## Se4Sn3 [R-3m, #166]
DFT-HSE06 results
DOS within ~0.2 eV of EF: 0.342 states/eV per atom

## AgInPd2Sc4 [R-3m, #166]
r2SCAN+rVV10 results
DOS within ~0.2 eV of EF: 0.609 states/eV per atom

## (100)-oriented LaMg2Zn2 surface [I4/mmm, #139], 8.6 Å slab
DFT (LDA) results
DOS within ~0.2 eV of EF: 0.849 states/eV per atom

## LaIrAl2 [Cmcm], (001) surface, 14.6 Å film
DFT-PBEsol results
DOS within ~0.2 eV of EF: 0.570 states/eV per atom

## CaMgAl [P-62m], (10-10) surface, 20.3 Å film
WC results
remark: doubtful
DOS within ~0.2 eV of EF: 0.620 states/eV per atom

## Hf5CN4 [C2/m], (100) surface, 13.9 Å film
DFT-PBEsol results
DOS within ~0.2 eV of EF: 0.283 states/eV per atom

## Hf3Cu4Si2 [P-62m], (10-10) surface, 5.4 Å film
DFT-r2SCAN results
DOS within ~0.2 eV of EF: 0.722 states/eV per atom

## (010)-oriented MgNi5P2 surface [Immm, #71], 9.6 Å slab
DFT-r2SCAN results
DOS within ~0.2 eV of EF: 0.490 states/eV per atom

## Pd5Au7 [C2/m], (100) surface, 19.3 Å film
r2SCAN+SOC results
DOS within ~0.2 eV of EF: 0.499 states/eV per atom

## CuRhSi2Zr [I-4m2, #119]
SG4 results
DOS within ~0.2 eV of EF: 0.501 states/eV per atom

## (110)-oriented AlCr4 surface [I4/m, #87], 4.5 Å slab
DFT-PBEsol results
remark: doubtful
DOS within ~0.2 eV of EF: 0.858 states/eV per atom
spin polarisation near the Fermi level: -22.52 %
highest spin moment of any atom: 1.161 μ_B

## (110)-oriented Hf4MoPd surface [P4/mmm, #123], 7.0 Å slab
DFT-PBEsol results
DOS within ~0.2 eV of EF: 1.115 states/eV per atom

## (100)-oriented MgRh2Ta surface [I4/mmm, #139], 8.4 Å slab
vdW-DF3-opt2 results
DOS within ~0.2 eV of EF: 0.833 states/eV per atom

## Ga4MoRh5 [P4/mmm, #123]
DFT-PBEsol results
DOS within ~0.2 eV of EF: 0.448 states/eV per atom
modulus of rigidity (Hill average): 79.86 GPa
aggregate Young's modulus Y (VRH): 214.7 GPa
elastic stiffness coefficient c11: 369.0 GPa
elastic stiffness coefficient c12: 115.2 GPa
elastic stiffness coefficient c13: 210.6 GPa

## Al5MgSc4 [P4/mmm, #123]
HSEsol results
DOS within ~0.2 eV of EF: 0.414 states/eV per atom

## (110)-oriented As4BiLa5 surface [I4/mmm, #139], 12.4 Å slab
DFT-r2SCAN results
DOS within ~0.2 eV of EF: 0.046 states/eV per atom